First-principles data

α-quartz SiO2(10-10) with 7.6 vicinal silanols per nm², etch step (*O)Si(OH)3 + H2O(g) + H2O(g) → *OH + H2O(g) + Si(OH)4(g) (H2O breaking the last Si-O back bond, with a second H2O as the proton's relay; once the site has reacted with 2 H2O), 1.31 nm² cell by RPBE//r2SCAN+rVV10 (remark: not checked against measurements) => co-adsorption energy of both molecules before reaction (negative if bound) -0.61 eV, reaction energy (from the separated reactants to the separated products, at the best site found) -0.11 eV
β-Si3N4(0001) with NH2 and NH coverages of 6.0 and 6.0 nm⁻², etch step (*N)2(*NH)SiCl + HF(g) + H2O(g) → (*N)2SiClF···*NH2 + H2O(g) (HF adding across the Si-N back bond (to *NH), with H2O as the proton's relay), in-plane cell area of 1.50 nm² by HSE06-D3(BJ)//r2SCAN+rVV10 (remark: not checked against measurements) => co-adsorption energy of both molecules before reaction (negative if bound) -1.33 eV, reaction energy (from the separated reactants to the separated products, at the best site found) 0.30 eV, reaction energy (from the separated reactants to the adsorbed products, before desorption) 0.19 eV